Q: What does r²SCAN+rVV10 give for MgCp2 adsorbed on TiN(111), with a full layer of NH in the places of the next N (adsorbed as the whole molecule, 1.08 per square nanometre) (remark: an idealized termination)?
A: The distortion energy of the surface on adsorption is 0.02 eV, the E_def(adsorbate) is 0.01 eV, the interaction term of the adsorption energy, with adsorbate and surface in their deformed geometries is -0.60 eV and the nonlocal correlation contribution to the adsorption energy (dispersion) is -0.45 eV.

Task: estimate the r²SCAN+rVV10 result for Cl2/H:4H-SiC(0001), with each top-layer Si bonded to a single H (adsorbed as the whole molecule, 1.02 per square nanometre).
Answer: distortion energy of the surface on adsorption 0.00 eV, E_def(adsorbate) 0.01 eV, interaction term of the adsorption energy, with adsorbate and surface in their deformed geometries -0.18 eV, nonlocal correlation contribution to the adsorption energy (dispersion) -0.11 eV, ZPE change on adsorption 0.01 eV and highest harmonic ν̃ of the adsorbate 499 cm^-1

Task: estimate the r²SCAN+rVV10 result for PhEt adsorbed on bare Cu(111) (adsorbed as the whole molecule, 0.67 per square nanometre).
Answer: distortion energy of the surface on adsorption 0.03 eV, E_def(adsorbate) 0.06 eV, interaction term of the adsorption energy, with adsorbate and surface in their deformed geometries -1.14 eV and nonlocal correlation contribution to the adsorption energy (dispersion) -0.65 eV

Q: What does r²SCAN+rVV10 give for Ga(CH3)3/GaN(10-10) (clean surface) (adsorbed as the whole molecule, 1.01 per square nanometre) (remark: at best metastable, as a reacted form is lower in r2SCAN+rVV10)?
A: The distortion energy of the surface on adsorption is 0.16 eV, the E_def(adsorbate) is 0.56 eV, the interaction term of the adsorption energy, with adsorbate and surface in their deformed geometries is -2.40 eV and the nonlocal correlation contribution to the adsorption energy (dispersion) is -0.47 eV.

Q: What does r²SCAN+rVV10 give for Ta(NtBu)(NEt2)3 adsorbed on amorphous Al2O3 with 7.2 OH per nm² (adsorbed as the whole molecule, 0.45 per square nanometre) (remark: one small patch, and a learned potential made the glass; the surface is metastable, as it has a lower form; at best metastable, as a reacted form is lower in r2SCAN+rVV10)?
A: The distortion energy of the surface on adsorption is 0.44 eV, the E_def(adsorbate) is 0.80 eV, the interaction term of the adsorption energy, with adsorbate and surface in their deformed geometries is -2.73 eV and the nonlocal correlation contribution to the adsorption energy (dispersion) is -0.90 eV.

Q: What does r²SCAN+rVV10 give for atomic N adsorbed on α-cristobalite SiO2(101) with 4.9 Si-CH3 per nm² (coverage 0.61 per nm²) (remark: at best metastable, as a reacted form is lower in r2SCAN+rVV10)?
A: The distortion energy of the surface on adsorption is 0.01 eV, the interaction term of the adsorption energy, with adsorbate and surface in their deformed geometries is -0.12 eV, the nonlocal correlation contribution to the adsorption energy (dispersion) is -0.09 eV, the ZPE change on adsorption is 0.02 eV and the highest harmonic ν̃ of the adsorbate is 112 cm^-1.

Task: estimate the r²SCAN+rVV10 result for NH2 adsorbed on the clean Al(111) surface (adsorbed as the whole molecule, 0.91 per square nanometre).
Answer: distortion energy of the surface on adsorption 0.25 eV, E_def(adsorbate) 0.02 eV, interaction term of the adsorption energy, with adsorbate and surface in their deformed geometries -3.38 eV, nonlocal correlation contribution to the adsorption energy (dispersion) -0.11 eV, ZPE change on adsorption 0.19 eV and highest harmonic ν̃ of the adsorbate 3488 cm^-1

Task: estimate the r²SCAN+rVV10 result for pyridine adsorbed on a free monolayer of WSe2 (adsorbed as the whole molecule, 0.66 per square nanometre).
Answer: distortion energy of the surface on adsorption 0.00 eV, E_def(adsorbate) 0.00 eV, interaction term of the adsorption energy, with adsorbate and surface in their deformed geometries -0.46 eV and nonlocal correlation contribution to the adsorption energy (dispersion) -0.32 eV

Task: estimate the r²SCAN+rVV10 result for SiMe4 adsorbed on hydroxylated hexagonal La2O3(0001), with 10.0 OH per nm² (adsorbed as the whole molecule, 0.83 per square nanometre) (remark: one of several forms of this termination; the surface is metastable, as it has a lower form).
Answer: distortion energy of the surface on adsorption 0.01 eV, E_def(adsorbate) 0.01 eV, interaction term of the adsorption energy, with adsorbate and surface in their deformed geometries -0.54 eV and nonlocal correlation contribution to the adsorption energy (dispersion) -0.34 eV

Q: What does r²SCAN+rVV10 give for H2S adsorption on fluorinated bixbyite In2O3(111), bridging F coverage 3.4 nm⁻² (adsorbed as the whole molecule, 0.56 per square nanometre) (remark: at best metastable, as a reacted form is lower in r2SCAN+rVV10)?
A: The distortion energy of the surface on adsorption is 0.16 eV, the E_def(adsorbate) is 0.02 eV, the interaction term of the adsorption energy, with adsorbate and surface in their deformed geometries is -1.06 eV, the nonlocal correlation contribution to the adsorption energy (dispersion) is -0.18 eV, the ZPE change on adsorption is 0.07 eV and the highest harmonic ν̃ of the adsorbate is 2675 cm^-1.

Q: What does r²SCAN+rVV10 give for Si(nPr)(OMe)3 adsorbed on Si(100)-(2×1), with one OH and one H on each dimer, and every OH on the same side of the row (coverage 0.42 per nm², intact)?
A: The distortion energy of the surface on adsorption is 0.23 eV, the E_def(adsorbate) is 0.06 eV, the interaction term of the adsorption energy, with adsorbate and surface in their deformed geometries is -1.14 eV and the nonlocal correlation contribution to the adsorption energy (dispersion) is -0.41 eV.

Q: What does r²SCAN+rVV10 give for NMe3 adsorbed on bare Ru(0001) (adsorbed as the whole molecule, 0.99 per square nanometre)?
A: The distortion energy of the surface on adsorption is 0.08 eV, the E_def(adsorbate) is 0.06 eV, the interaction term of the adsorption energy, with adsorbate and surface in their deformed geometries is -1.68 eV and the nonlocal correlation contribution to the adsorption energy (dispersion) is -0.52 eV.

Task: estimate the r²SCAN+rVV10 result for H2O2 on clean MgO(100) (adsorbed as the whole molecule, 0.71 per square nanometre).
Answer: distortion energy of the surface on adsorption 0.15 eV, E_def(adsorbate) 0.16 eV, interaction term of the adsorption energy, with adsorbate and surface in their deformed geometries -1.38 eV, nonlocal correlation contribution to the adsorption energy (dispersion) -0.15 eV, ZPE change on adsorption 0.06 eV and highest harmonic ν̃ of the adsorbate 2810 cm^-1

Q: What does r²SCAN+rVV10 give for WCl5 adsorbed on bare monoclinic ZrO2(-111) (coverage 0.75 per nm², intact) (remark: at best metastable, as a reacted form is lower in r2SCAN+rVV10)?
A: The distortion energy of the surface on adsorption is 1.96 eV, the E_def(adsorbate) is 1.62 eV, the interaction term of the adsorption energy, with adsorbate and surface in their deformed geometries is -7.26 eV, the nonlocal correlation contribution to the adsorption energy (dispersion) is -0.66 eV, the ZPE change on adsorption is 0.03 eV and the highest harmonic ν̃ of the adsorbate is 387 cm^-1.

Task: estimate the r²SCAN+rVV10 result for atomic O adsorbed on fluorinated bixbyite Y2O3(111), with 3.1 bridging F per nm² (surface concentration 0.52E14 cm-2).
Answer: distortion energy of the surface on adsorption 0.66 eV, interaction term of the adsorption energy, with adsorbate and surface in their deformed geometries -3.65 eV, nonlocal correlation contribution to the adsorption energy (dispersion) -0.10 eV, ZPE change on adsorption 0.08 eV and highest harmonic ν̃ of the adsorbate 864 cm^-1

Q: What does r²SCAN+rVV10 give for atomic S adsorbed on bare RuAl(110) (coverage 1.00 per nm²)?
A: The distortion energy of the surface on adsorption is 0.16 eV, the interaction term of the adsorption energy, with adsorbate and surface in their deformed geometries is -5.67 eV, the nonlocal correlation contribution to the adsorption energy (dispersion) is -0.18 eV, the ZPE change on adsorption is 0.04 eV and the highest harmonic ν̃ of the adsorbate is 399 cm^-1.

Task: estimate the r²SCAN+rVV10 result for SiMe3Cl adsorbed on Si0.5Ge0.5(100), with OH on each dimer's Si and H on its Ge, on alternate sides of the row (adsorbed as the whole molecule, 0.82 per square nanometre) (remark: one random arrangement of the alloy).
Answer: distortion energy of the surface on adsorption 0.11 eV, E_def(adsorbate) 0.03 eV, interaction term of the adsorption energy, with adsorbate and surface in their deformed geometries -0.67 eV and nonlocal correlation contribution to the adsorption energy (dispersion) -0.27 eV

Task: estimate the r²SCAN+rVV10 result for N2O adsorbed at the fluorinated (-111) face of monoclinic HfO2, 18.3 F per square nanometre (adsorbed as the whole molecule, 0.76 per square nanometre) (remark: the surface is metastable, as it has a lower form).
Answer: distortion energy of the surface on adsorption 0.13 eV, E_def(adsorbate) 0.01 eV, interaction term of the adsorption energy, with adsorbate and surface in their deformed geometries -0.52 eV, nonlocal correlation contribution to the adsorption energy (dispersion) -0.21 eV, ZPE change on adsorption 0.03 eV and highest harmonic ν̃ of the adsorbate 2360 cm^-1

Q: What does r²SCAN+rVV10 give for CF2 on the (0001) surface of θ-TaN with a full NH layer in the positions of the next N (adsorbed as the whole molecule, 1.12 per square nanometre) (remark: an idealized termination; at best metastable, as a reacted form is lower in r2SCAN+rVV10; a bond of the surface opens)?
A: The distortion energy of the surface on adsorption is 2.24 eV, the E_def(adsorbate) is 0.04 eV, the interaction term of the adsorption energy, with adsorbate and surface in their deformed geometries is -4.34 eV, the nonlocal correlation contribution to the adsorption energy (dispersion) is -0.24 eV, the ZPE change on adsorption is 0.13 eV and the highest harmonic ν̃ of the adsorbate is 1701 cm^-1.

Task: estimate the r²SCAN+rVV10 result for GeH4 adsorbed on β-Si3N4(0001) with 6.0 OH and 6.0 NH per nm² (coverage 0.67 per nm², intact) (remark: the surface is metastable, as it has a lower form).
Answer: distortion energy of the surface on adsorption 0.01 eV, E_def(adsorbate) 0.01 eV, interaction term of the adsorption energy, with adsorbate and surface in their deformed geometries -0.29 eV, nonlocal correlation contribution to the adsorption energy (dispersion) -0.18 eV, ZPE change on adsorption 0.05 eV and highest harmonic ν̃ of the adsorbate 2180 cm^-1

Q: What does r²SCAN+rVV10 give for acetylacetone (enol) adsorbed on a free monolayer of WS2 (coverage 0.72 per nm², intact)?
A: The distortion energy of the surface on adsorption is 0.00 eV, the E_def(adsorbate) is 0.01 eV, the interaction term of the adsorption energy, with adsorbate and surface in their deformed geometries is -0.54 eV and the nonlocal correlation contribution to the adsorption energy (dispersion) is -0.38 eV.

Q: What does r²SCAN+rVV10 give for AlMe2Cl adsorbed on InP(100)-(2×2), ending in P dimers with one H each (adsorbed as the whole molecule, 0.72 per square nanometre) (remark: at best metastable, as a reacted form is lower in r2SCAN+rVV10)?
A: The distortion energy of the surface on adsorption is 0.17 eV, the E_def(adsorbate) is 0.44 eV, the interaction term of the adsorption energy, with adsorbate and surface in their deformed geometries is -2.02 eV and the nonlocal correlation contribution to the adsorption energy (dispersion) is -0.33 eV.

Task: estimate the r²SCAN+rVV10 result for aniline adsorbed on bare β-Ga2O3(010) (coverage 0.73 per nm², intact) (remark: the surface is metastable, as it has a lower form).
Answer: distortion energy of the surface on adsorption 0.53 eV, E_def(adsorbate) 0.42 eV, interaction term of the adsorption energy, with adsorbate and surface in their deformed geometries -3.26 eV and nonlocal correlation contribution to the adsorption energy (dispersion) -0.45 eV

Task: estimate the r²SCAN+rVV10 result for Hf(NEtMe)4 adsorbed on bare Pt(111) (coverage 0.60 per nm², intact).
Answer: distortion energy of the surface on adsorption 0.27 eV, E_def(adsorbate) 3.27 eV, interaction term of the adsorption energy, with adsorbate and surface in their deformed geometries -7.88 eV and nonlocal correlation contribution to the adsorption energy (dispersion) -1.63 eV

Q: What does r²SCAN+rVV10 give for Al(NMe2)3 adsorbed on bare CoSi2(111), ending in a Si-Co-Si trilayer (adsorbed as the whole molecule, 0.91 per square nanometre)?
A: The distortion energy of the surface on adsorption is 0.17 eV, the E_def(adsorbate) is 2.90 eV, the interaction term of the adsorption energy, with adsorbate and surface in their deformed geometries is -6.53 eV and the nonlocal correlation contribution to the adsorption energy (dispersion) is -0.86 eV.

Task: estimate the r²SCAN+rVV10 result for atomic F/Mo(110), clean surface (surface concentration 0.89E14 cm-2).
Answer: distortion energy of the surface on adsorption 0.10 eV, interaction term of the adsorption energy, with adsorbate and surface in their deformed geometries -5.25 eV, nonlocal correlation contribution to the adsorption energy (dispersion) -0.08 eV, ZPE change on adsorption 0.05 eV and highest harmonic ν̃ of the adsorbate 399 cm^-1

Task: estimate the r²SCAN+rVV10 result for HfCl4 on clean GaP(110) (adsorbed as the whole molecule, 0.80 per square nanometre).
Answer: distortion energy of the surface on adsorption 0.41 eV, E_def(adsorbate) 1.32 eV, interaction term of the adsorption energy, with adsorbate and surface in their deformed geometries -3.20 eV, nonlocal correlation contribution to the adsorption energy (dispersion) -0.46 eV, ZPE change on adsorption 0.01 eV and highest harmonic ν̃ of the adsorbate 379 cm^-1

Task: estimate the r²SCAN+rVV10 result for tricarbonyl(1,3-cyclohexadiene)ruthenium adsorbed on bare RuO2(110) (coverage 0.85 per nm², intact) (remark: partly dissociated, with a bond stretched by over 18%; the slab's magnetism is unchecked; the slab's magnetism is probably much exaggerated).
Answer: distortion energy of the surface on adsorption 2.49 eV, E_def(adsorbate) 4.07 eV, interaction term of the adsorption energy, with adsorbate and surface in their deformed geometries -8.75 eV and nonlocal correlation contribution to the adsorption energy (dispersion) -0.88 eV

Q: What does r²SCAN+rVV10 give for GaMe3 adsorbed on a free monolayer of MoS2 (adsorbed as the whole molecule, 0.72 per square nanometre)?
A: The distortion energy of the surface on adsorption is 0.00 eV, the E_def(adsorbate) is 0.04 eV, the interaction term of the adsorption energy, with adsorbate and surface in their deformed geometries is -0.53 eV and the nonlocal correlation contribution to the adsorption energy (dispersion) is -0.34 eV.

Q: What does r²SCAN+rVV10 give for W(CO)6 adsorbed on Ir(111)-(2×2)-O with 0.25 ML O in fcc hollows (adsorbed as the whole molecule, 0.98 per square nanometre) (remark: at best metastable, as a reacted form is lower in r2SCAN+rVV10)?
A: The distortion energy of the surface on adsorption is 0.01 eV, the E_def(adsorbate) is 0.04 eV, the interaction term of the adsorption energy, with adsorbate and surface in their deformed geometries is -0.90 eV and the nonlocal correlation contribution to the adsorption energy (dispersion) is -0.65 eV.

Task: estimate the r²SCAN+rVV10 result for fluorinated wz-ZnO(10-10) (11.9 F/nm²) with adsorbed CHF3 (adsorbed as the whole molecule, 0.75 per square nanometre) (remark: the surface is metastable, as it has a lower form).
Answer: distortion energy of the surface on adsorption 0.05 eV, E_def(adsorbate) 0.02 eV, interaction term of the adsorption energy, with adsorbate and surface in their deformed geometries -0.50 eV, nonlocal correlation contribution to the adsorption energy (dispersion) -0.20 eV, ZPE change on adsorption 0.02 eV and highest harmonic ν̃ of the adsorbate 3148 cm^-1

Task: estimate the r²SCAN+rVV10 result for CF2 adsorbed on bare β-Mo2N(001) (coverage 0.69 per nm², intact) (remark: the surface is metastable, as it has a lower form; at best metastable, as a reacted form is lower in r2SCAN+rVV10; a bond of the surface opens).
Answer: distortion energy of the surface on adsorption 0.44 eV, E_def(adsorbate) 0.62 eV, interaction term of the adsorption energy, with adsorbate and surface in their deformed geometries -3.87 eV, nonlocal correlation contribution to the adsorption energy (dispersion) -0.22 eV, ZPE change on adsorption 0.03 eV and highest harmonic ν̃ of the adsorbate 1032 cm^-1